Formula  Space group  Case  Functional  Remark  Result
wurtzite GaN  P63mc  Si on N's site, charge -1, no free-carrier scattering, 1e20 defects/cm³  PBEsol (partly with r²SCAN force constants) + T-matrix and Boltzmann transport  the same calculation in r2SCAN missed its lab check on dopants that give free carriers; the defect's scattering is probably a little low; the change in the bonds probably reaches beyond the atoms calculated  average phonon-defect scattering rate at 1 THz due to force-constant changes only 0.11 ns⁻¹; average phonon-defect scattering rate at 1.5 THz due to force-constant changes only 0.61 ns⁻¹; average phonon-defect scattering rate at 2 THz due to force-constant changes only 2.3 ns⁻¹; average phonon-defect scattering rate at 3 THz due to force-constant changes only 24 ns⁻¹; average phonon-defect scattering rate at 4 THz due to force-constant changes only 110 ns⁻¹; average phonon-defect scattering rate at 6 THz due to force-constant changes only 70 ns⁻¹
wurtzite AlN  P63mc  interstitial H, charge +1, no free-carrier scattering, 1e20 defects/cm³  r²SCAN + T-matrix and Boltzmann transport  this method missed its lab check on dopants that give free carriers; the defect's scattering is probably a little low; rough, as an atom is too loosely held to be harmonic  average phonon-defect scattering rate at 2 THz due to force-constant changes only 5.7 ns⁻¹; average phonon-defect scattering rate at 3 THz due to force-constant changes only 74 ns⁻¹; average phonon-defect scattering rate at 4 THz due to force-constant changes only 380 ns⁻¹; average phonon-defect scattering rate at 6 THz due to force-constant changes only 98 ns⁻¹; average phonon-defect scattering rate at 8 THz due to force-constant changes only 100 ns⁻¹; average phonon-defect scattering rate at 12 THz due to force-constant changes only 130 ns⁻¹
alpha-Al2O3  -  substitutional lead impurity at the aluminum site (PbAl), [defect] = 1×10²⁰ cm⁻³, q = +1, ignoring scattering from mobile carriers  PBEsol (partly with r²SCAN force constants) + T-matrix and Boltzmann transport  the same calculation in r2SCAN missed its lab check on dopants that give free carriers; the defect's scattering is probably a little low  average phonon-defect scattering rate at 2 THz due to force-constant changes only 0.30 ns⁻¹; average phonon-defect scattering rate at 3 THz due to force-constant changes only 1.7 ns⁻¹; average phonon-defect scattering rate at 4 THz due to force-constant changes only 6.4 ns⁻¹; average phonon-defect scattering rate at 6 THz due to force-constant changes only 70 ns⁻¹; average phonon-defect scattering rate at 8 THz due to force-constant changes only 100 ns⁻¹; average phonon-defect scattering rate at 12 THz due to force-constant changes only 130 ns⁻¹
cubic BN  -  substitutional hafnium impurity at the boron site (HfB), [defect] = 1×10²⁰ cm⁻³, q = +1, ignoring scattering from mobile carriers  r²SCAN + T-matrix and Boltzmann transport  this method missed its lab check on dopants that give free carriers; the defect's scattering is probably a little low  average phonon-defect scattering rate at 3 THz due to force-constant changes only 1.4 ns⁻¹; average phonon-defect scattering rate at 4 THz due to force-constant changes only 5.4 ns⁻¹; average phonon-defect scattering rate at 6 THz due to force-constant changes only 49 ns⁻¹; average phonon-defect scattering rate at 8 THz due to force-constant changes only 340 ns⁻¹; average phonon-defect scattering rate at 12 THz due to force-constant changes only 220 ns⁻¹; average phonon-defect scattering rate at 16 THz due to force-constant changes only 140 ns⁻¹
ZnInGaO4  R3m  V on Ga's site, ordered model, charge +2, no free-carrier scattering, 1e20 defects/cm³  HSE06 (partly with r²SCAN force constants) + T-matrix and Boltzmann transport  the same calculation in r2SCAN missed its lab check on dopants that give free carriers; the defect's scattering is probably a little low; the real, disordered material conducts heat much less well  average phonon-defect scattering rate at 0.5 THz due to force-constant changes only 0.013 ns⁻¹; average phonon-defect scattering rate at 1 THz due to force-constant changes only 0.18 ns⁻¹; average phonon-defect scattering rate at 1.5 THz due to force-constant changes only 0.80 ns⁻¹; average phonon-defect scattering rate at 2 THz due to force-constant changes only 2.8 ns⁻¹; average phonon-defect scattering rate at 3 THz due to force-constant changes only 35 ns⁻¹; average phonon-defect scattering rate at 4 THz due to force-constant changes only 48 ns⁻¹
Si  -  gold substitutional (AuSi), [defect] = 1×10²⁰ cm⁻³, q = -1, ignoring scattering from mobile carriers  r²SCAN + T-matrix and Boltzmann transport  this method missed its lab check on dopants that give free carriers; rough, as its electronic state depends on the k-points; sensitive to a small gap between the defect's levels  average phonon-defect scattering rate at 1 THz due to force-constant changes only 1.1 ns⁻¹; average phonon-defect scattering rate at 1.5 THz due to force-constant changes only 8.0 ns⁻¹; average phonon-defect scattering rate at 2 THz due to force-constant changes only 54 ns⁻¹; average phonon-defect scattering rate at 3 THz due to force-constant changes only 240 ns⁻¹; average phonon-defect scattering rate at 4 THz due to force-constant changes only 140 ns⁻¹; average phonon-defect scattering rate at 6 THz due to force-constant changes only 94 ns⁻¹
zinc-blende AlP  F-43m  substitutional silicon impurity at the phosphorus site (SiP), [defect] = 1×10²⁰ cm⁻³, q = -1, ignoring scattering from mobile carriers  r²SCAN + T-matrix and Boltzmann transport  this method missed its lab check on dopants that give free carriers; the defect's scattering is probably a little low; the change in the bonds probably reaches beyond the atoms calculated  average phonon-defect scattering rate at 1 THz due to force-constant changes only 0.013 ns⁻¹; average phonon-defect scattering rate at 1.5 THz due to force-constant changes only 0.074 ns⁻¹; average phonon-defect scattering rate at 2 THz due to force-constant changes only 0.27 ns⁻¹; average phonon-defect scattering rate at 3 THz due to force-constant changes only 2.8 ns⁻¹; average phonon-defect scattering rate at 4 THz due to force-constant changes only 25 ns⁻¹; average phonon-defect scattering rate at 6 THz due to force-constant changes only 30 ns⁻¹
Ge  -  hydrogen substitutional (HGe), q = -3, H relaxed into a vacancy–H_i-like complex, phonon–electron scattering omitted, n_def = 1 × 10^20 cm^-3  HSE06 (partly with r²SCAN force constants) + T-matrix and Boltzmann transport  the same calculation in r2SCAN missed its lab check on dopants that give free carriers; rough, as its electronic state depends on the k-points; rough, as an atom is too loosely held to be harmonic  average phonon-defect scattering rate at 0.5 THz due to force-constant changes only 0.32 ns⁻¹; average phonon-defect scattering rate at 1 THz due to force-constant changes only 190 ns⁻¹; average phonon-defect scattering rate at 1.5 THz due to force-constant changes only 29 ns⁻¹; average phonon-defect scattering rate at 2 THz due to force-constant changes only 110 ns⁻¹; average phonon-defect scattering rate at 3 THz due to force-constant changes only 83 ns⁻¹; average phonon-defect scattering rate at 4 THz due to force-constant changes only 140 ns⁻¹